Calculated properties

At the HSE06-D3(BJ)//r2SCAN+rVV10 level, the reaction Pd* + 2 Cl* + 2 CH3CN(g) → Pd vacancy + PdCl2(CH3CN)2(g) at a top Pd atom (originally bonded to 4 Cl) on α-PdCl2(110) (1.55 nm² cell) (remark: not checked against measurements) shows an overall reaction energy per removed atom of 2.81 eV.
At the HSE06-D3(BJ)//r2SCAN+rVV10 level, the etch reaction 1/2 Ga2O3(s) + 3 HCl(g) + 2 NMe3(g) → GaCl3(NMe3)2(g) + 1.5 H2O(g) of bulk crystalline Ga₂O₃ in C2/m (remark: only r2SCAN+rVV10 has a lab check's verdict) shows an overall reaction energy per removed atom of -2.38 eV.